First-principles data

* Ni₂₁Lu₂B₆ (space group Fm-3m, #225): GGA-PBE cell volume per atom 10 Å^3/atom
* Ni₂Pd (space group P-3m1, #164), +2% uniaxial strain along [0001]: MEAM (force field) cell volume per atom 13 Å^3/atom